Calculated properties

1L GeS (SnS-type) with a neutral 180° domain wall, at +4% strain along the armchair axis with the other axis held, started on a row with an upper metal, two walls per 6 cells
functional: PBEsol
remark: not checked against measurements; the wall may be at a saddle, and functionals differ widely
domain wall formation energy (< 0 when stripe domains are lower in energy): 93.14 meV/Å
polar displacement ratio u_max/u_0 (peak between walls over uniform layer): 0.99

an uncharged 180° domain wall in an SnS-type monolayer of PbGeS2 (Ge and S above, Pb and S below), started between two rows, two walls per 10 cells
functional: r²SCAN+rVV10
remark: not checked against measurements; the wall may be at a saddle, and functionals differ widely
domain wall formation energy (< 0 when stripe domains are lower in energy): 70.47 meV/Å
wall width w from the largest gradient between rows: 3.7 angstrom
polar displacement ratio u_max/u_0 (peak between walls over uniform layer): 1.06

neutral 180° domain wall in SnS-type monolayer SnGeTe2 with Ge and Te on top and Sn and Te at the bottom, started between two rows, two walls per 10 cells
functional: r²SCAN+rVV10
remark: not checked against measurements; the wall may be at a saddle, and functionals differ widely
domain wall formation energy (< 0 when stripe domains are lower in energy): 63.52 meV/Å
wall width w from the largest gradient between rows: 5.5 angstrom
polar displacement ratio u_max/u_0 (peak between walls over uniform layer): 0.99